| crystal | space group | system | functional | result |
|---|---|---|---|---|
| B2 VRu | Pm-3m | (110) surface, VRu-terminated, with VRu beneath | r2SCAN | vertical relaxation of surface vanadium (negative towards the centre of the slab) 0.05 Å; vertical relaxation of surface ruthenium (negative towards the centre of the slab) -0.13 Å |
| PdAl | P213 | (100) surface, ending in PdAl over PdAl | r2SCAN | vertical relaxation of surface aluminum (negative towards the centre of the slab) -0.17 Å; vertical relaxation of surface palladium (negative towards the centre of the slab) -0.16 Å |